Computed values

## TlSbTe2(10-11) surface (R-3m), terminated by a half layer of Sb, with Te beneath
r2SCAN+rVV10 results
mean in-plane tensile surface stress: 0.1 N/m

## GeS2 (P42/nmc), Ge on S's site, in the growth that favours it most
r2SCAN+rVV10 with HSE06 band edges results
remark: further charges may be stable
formation energy with the Fermi level at midgap: 0.60 eV

## cobalt aluminum silicide (Co3Al2Si3) (P-1), (001) facet, Al-terminated, with Co and Si beneath
r2SCAN results
workfunction: 4.5 eV

## RbScO2 (R-3m), (10-14) surface, ending in O over RbSc, from the bulk band edges
r2SCAN results
EA: 0.0 eV

## rock-salt ScSe (Fm-3m), dilute Ba solute
r2SCAN results
remark: it replaces Sc; with a chemical potential of -0.27 eV for the replaced atom
solution energy relative to the elemental solute: 0.17 eV

## Bi2SiO5 (Cmc21), Sm on Bi's site
HSE06 results
remark: further charges may be stable; 4f levels left out
(0/2+) defect level above the top of the valence band: 0.67 eV
(0/2+) defect level below the bottom of the conduction band: 3.36 eV

## Ba3P6O6N8 (P-3), H at an interstitial site (H_i), at the allowed chemical potentials that minimize its formation energy
r2SCAN with HSE06 band edges results
E_form at the VBM (q = +1): -0.98 eV
E_form at the VBM (q = -1): 4.45 eV

## triclinic NbS3, neutral vacancy on the S sublattice (VS), 2i site at (0.02, 0.62, 0.81), S-rich conditions
r2SCAN+rVV10 results
formation energy E_f: 0.8 eV

## B20 CoSi, dilute In impurity
r2SCAN results
remark: it replaces Si
dissolution energy at saturation: 1.87 eV
solute relaxation volume: 9.9 Å³ per solute atom

## Ag2HgGeS4 (I-42m), vacancy on the Ge sublattice (VGe)
r2SCAN with HSE06 band edges results
remark: further charges may be stable
number of unpaired electrons in the +2 charge state: 0.00
number of unpaired electrons in the 0 charge state: 0.00
number of unpaired electrons in the -1 charge state: 1

## WAl5 (P6322), (0001) surface, ending in WAl2 over 3 Al
r2SCAN results
workfunction: 4.2 eV

## cadmium palladium fluoride (CdPdF6) (R-3), interstitial Cd (Cd_i)
HSE06 results
remark: further charges may be stable
(1+/2+) defect level above the top of the valence band: 2.30 eV
(1+/2+) defect level below the bottom of the conduction band: 1.78 eV
(0/1+) defect level above the top of the valence band: 3.42 eV
(0/1+) defect level below the bottom of the conduction band: 0.66 eV

## Al4C2SeS (I-4), vacancy on the C sublattice (VC), 2a position (0, 0, 0), optimal growth conditions for forming this defect
r2SCAN with HSE06 band edges results
remark: further charges may be stable
formation energy with the Fermi level at midgap: 1.65 eV

## BiMnO3 (Pnma), neutral O vacancy, site 8d at 0.21 0.55 0.67, O-rich
r2SCAN+U results
ΔM_tot: 2 μ_B

## cadmium zinc selenide (CdZn3Se4) (Amm2), (001) facet, terminated by a half layer of CdZn, with Se beneath, from the bulk band edges
r2SCAN+rVV10 results
EA: 3.9 eV

## Ca3Ru2O7 (P2/c), (001) surface, ending in O (out of CaO) over Ca (out of CaO), O, RuO, CaO, RuO, O, CaO, CaO and O
r2SCAN results
outward shift δz of outer O atoms with respect to mid-slab: -0.04 Å